[PBEsol] Ba8La (I4/mmm): frequency of the lowest Γ-point optical mode (negative values denote imaginary frequencies) = 42.32 cm^-1
[r2SCAN] MnScGe (P4/nmm) (remark: doubtful): frequency of the lowest Γ-point optical mode (negative values denote imaginary frequencies) = 121.6 cm^-1
[PBEsol] In5NAs3Sb (R3m): frequency of the lowest Γ-point optical mode (negative values denote imaginary frequencies) = 26.07 cm^-1
[PBEsol] In4Au5Co (Cm): frequency of the lowest Γ-point optical mode (negative values denote imaginary frequencies) = 20.22 cm^-1
[PET-OMAD-S (machine-learned potential)] ordered In0.2Ga0.8As0.8Sb0.2 (Imm2): frequency of the lowest Γ-point optical mode (negative values denote imaginary frequencies) = 45.64 cm^-1
[PBEsol+D3(BJ)] ZnP2 (Pna2_1): frequency of the lowest Γ-point optical mode (negative values denote imaginary frequencies) = 83.06 cm^-1
[MACE-MPA-0 (machine-learned potential)] Au4PtY5 (P4/mmm): frequency of the lowest Γ-point optical mode (negative values denote imaginary frequencies) = 29.86 cm^-1
[rVV10] Hf3S4Se2 (P31m): frequency of the lowest Γ-point optical mode (negative values denote imaginary frequencies) = 51.89 cm^-1
[PBEsol] Co3RuLa2 (P6_3/mmc): frequency of the lowest Γ-point optical mode (negative values denote imaginary frequencies) = 57.70 cm^-1
[PBEsol] HfAu2Al (P63/mmc): frequency of the lowest Γ-point optical mode (negative values denote imaginary frequencies) = 60.75 cm^-1
[SevenNet-0 (machine-learned potential)] Cu2NiRu (R3m): frequency of the lowest Γ-point optical mode (negative values denote imaginary frequencies) = 68.40 cm^-1
[MEAM (force field)] CoFe5Mn2 (P-6m2): frequency of the lowest Γ-point optical mode (negative values denote imaginary frequencies) = 40.09 cm^-1
[PBEsol] CuRhCa3 (Pmmn): frequency of the lowest Γ-point optical mode (negative values denote imaginary frequencies) = 40.20 cm^-1
[PBEsol] NiCo4Ru (Amm2): frequency of the lowest Γ-point optical mode (negative values denote imaginary frequencies) = 130.8 cm^-1
[PBEsol] BaAl2S4 (P4/nbm): frequency of the lowest Γ-point optical mode (negative values denote imaginary frequencies) = 39.05 cm^-1
[PBEsol] VCsCl6 (F-43m): frequency of the lowest Γ-point optical mode (negative values denote imaginary frequencies) = 37.28 cm^-1
[PBEsol] Cu2Co (Fm-3m): frequency of the lowest Γ-point optical mode (negative values denote imaginary frequencies) = 176.8 cm^-1
[PET-MAD-S 1.6 (machine-learned potential)] Bi2Sc2Sr2S (I4/mmm): frequency of the lowest Γ-point optical mode (negative values denote imaginary frequencies) = 56.80 cm^-1
[PET-OMat-S (machine-learned potential)] Fe5Si (Cmmm): frequency of the lowest Γ-point optical mode (negative values denote imaginary frequencies) = 122.8 cm^-1
[SevenNet-l3i5 (machine-learned potential)] Hf4TiC2N3 (Immm): frequency of the lowest Γ-point optical mode (negative values denote imaginary frequencies) = 98.10 cm^-1
[PET-MAD-S 1.6 (machine-learned potential)] ordered Mg0.5Cd0.5Se0.5Te0.5 (R3m): frequency of the lowest Γ-point optical mode (negative values denote imaginary frequencies) = 44.61 cm^-1
[PBEsol] Ga2Zn2Au5 (C2/m): frequency of the lowest Γ-point optical mode (negative values denote imaginary frequencies) = 34.66 cm^-1
[EAM (force field)] Cu8AgPt3 (C2/m): frequency of the lowest Γ-point optical mode (negative values denote imaginary frequencies) = 48.25 cm^-1
[PBEsol] ordered InP0.5As0.5 (Pca2_1): frequency of the lowest Γ-point optical mode (negative values denote imaginary frequencies) = 45.75 cm^-1
[r2SCAN] Ru3Co2Ni (P3m1): frequency of the lowest Γ-point optical mode (negative values denote imaginary frequencies) = 78.31 cm^-1
[PBEsol] Sc2CoAl4Ge2 (I4/mmm): frequency of the lowest Γ-point optical mode (negative values denote imaginary frequencies) = 91.14 cm^-1
[SevenNet-l3i5 (machine-learned potential)] NbGaO4 (I4_1md): frequency of the lowest Γ-point optical mode (negative values denote imaginary frequencies) = 83.02 cm^-1
[PBEsol] Pb4SnSTe4 (Cm): frequency of the lowest Γ-point optical mode (negative values denote imaginary frequencies) = 22.45 cm^-1
[PBEsol] Ag3Ti4 (I4/mmm): frequency of the lowest Γ-point optical mode (negative values denote imaginary frequencies) = 66.14 cm^-1
[SevenNet-l3i5 (machine-learned potential)] InSc2YN4 (Imma): frequency of the lowest Γ-point optical mode (negative values denote imaginary frequencies) = 109.9 cm^-1
[MACE-MPA-0 (machine-learned potential)] TaCo6Al5 (Cmmm): frequency of the lowest Γ-point optical mode (negative values denote imaginary frequencies) = 124.6 cm^-1
[PBEsol] Co3Ag2Cu2 (R3m): frequency of the lowest Γ-point optical mode (negative values denote imaginary frequencies) = 45.82 cm^-1